{"formula": "Ni2In3", "sg": "P-3m1", "case": "Fe_In center (11-fold site), 1 in 18", "xc": "PBEsol", "remark": "doubtful", "total spin magnetic moment of the cell [μB]": 3.228}
{"formula": "LaPdGa2Si", "sg": "C2", "case": "Ni substituting for Si, 1 in 5", "xc": "PBEsol", "substitutional energy [eV]": 0.8}
{"formula": "U2Ir2Sn", "sg": "P4/mbm", "case": "In_Sn center, 25% In", "xc": "HISS", "average DOS within approximately ±0.4 eV of the Fermi level [states/eV per atom]": 0.435, "spin polarization near the Fermi level [%]": 12.05, "maximum local spin moment [μB]": 1.922}
{"formula": "V3Au2", "sg": "I4/mmm", "xc": "PBEsol", "formation enthalpy [eV atom⁻¹]": -0.1}
{"formula": "NaZr2AsTe2(11-20)", "sg": "R-3m", "case": "4.0 Å film", "xc": "r2SCAN+SOC", "electron affinity (EA) [eV]": 4.1}
{"formula": "D019 Ti3Sn", "sg": "P63/mmc", "xc": "r2SCAN", "unit-cell edge length a [Å]": 5.890, "c [Å]": 4.747, "experiment": "a = 5.916, c = 4.764 Å (D0_19, Ni3Sn type)"}
{"formula": "CsB3H8", "sg": "Cmcm", "case": "neutral Cs vacancy, 72-atom cell", "xc": "HLE17", "total spin magnetic moment of the cell [μB]": 1, "maximum local spin moment [μB]": 0.277}
{"formula": "Pd2Ge(101)", "sg": "I4/mmm", "case": "13.3 Å film", "xc": "r2SCAN", "avg. NN distance rNN [Å]": 2.480, "film thickness t from the outermost nuclear positions [Å]": 11.25, "minimum atomic pair distance r_min [Å]": 2.422}
{"formula": "Ca2In2Bi3", "case": "film with its surfaces parallel to the (001) planes, about 10 Å thick ({0001} on the underlying hexagonal axes), with Cd for the outermost In", "xc": "r2SCAN", "work function φ [eV]": 5.0}
{"formula": "La4PdAg3", "sg": "P4/mmm", "case": "Li substituting for Ag (14-fold site), 1 in 12", "xc": "r2SCAN+D3(BJ)-ATM+SOC", "average DOS within approximately ±0.4 eV of the Fermi level [states/eV per atom]": 0.915}
{"formula": "antiperovskite Ni3ZnN", "case": "B_N center, 1 in 8", "xc": "r2SCAN", "substitutional energy [eV]": 0.4}
{"formula": "Zr2Al2Si2C5", "sg": "R-3m", "case": "Ga_Al center, 12.5% Ga", "xc": "r2SCAN+SOC", "remark": "doubtful: differences from other cells or methods may come from unequal k-meshes, smearings or other settings", "average DOS within approximately ±0.4 eV of the Fermi level [states/eV per atom]": 0.130}
{"formula": "ScIrCoIn", "sg": "F-43m", "xc": "r2SCAN+SOC", "average DOS within approximately ±0.2 eV of the Fermi level [states/eV per atom]": 0.364}
{"formula": "MoSSe", "sg": "Pmma", "case": "2D sheet, 1 layer", "xc": "r2SCAN+D3(BJ)", "cleavage energy Ecl [J/m2]": 0.4}
{"formula": "AgZn2AlSe4(100)", "sg": "I-42m", "case": "11.5 Å film", "xc": "HSE06", "electron affinity (EA) [eV]": 4.4}
{"formula": "TaZn3(0001)", "sg": "P6_3/mmc", "case": "20.0 Å film", "xc": "r2SCAN", "avg. NN distance rNN [Å]": 2.674, "film thickness t from the outermost nuclear positions [Å]": 18.58, "minimum atomic pair distance r_min [Å]": 2.583}
{"formula": "tetragonal zircon BiVO4", "sg": "I4_1/amd", "xc": "HISS+SOC", "theoretical direct gap Eg,dir [eV]": 4.054}
{"formula": "Ga2Al6As6BiSb", "sg": "Cm", "xc": "r2SCAN", "average bond length from Ga to its 4 closest atoms [Å]": 2.494}
{"formula": "Sr3Bi2", "sg": "R-3c", "xc": "PBEsol", "formation enthalpy [eV atom⁻¹]": -0.8}
{"formula": "W2AlInO8", "sg": "Pmmm", "xc": "r2SCAN", "V/N [Å^3/atom]": 11}
{"formula": "Nb4VN5", "sg": "P-6m2", "case": "neutral V vacancy, 40-atom cell, from the pure elements", "xc": "HSE06", "remark": "doubtful: it includes the strain energy of another functional's geometry", "formation energy E_f [eV]": 4.0}
{"formula": "CaMgY2", "sg": "P4mm", "case": "W substituting for Ca, 1 in 8", "xc": "PBEsol", "substitutional energy [eV]": 2.8}
{"formula": "ZrNbMoIr", "sg": "F-43m", "case": "Sn_Nb center, 25% Sn", "xc": "r2SCAN+SOC", "average DOS within approximately ±0.4 eV of the Fermi level [states/eV per atom]": 0.406}
{"formula": "Bi2SSe2", "sg": "C2/m", "xc": "r2SCAN+D3(BJ)", "unit-cell edge length a [Å]": 7.092, "lattice parameter b [Å]": 4.093, "c [Å]": 9.928, "density [g/cc]": 7.212, "avg. NN distance rNN [Å]": 2.868, "average bond length from Bi to its 6 closest atoms [Å]": 2.912}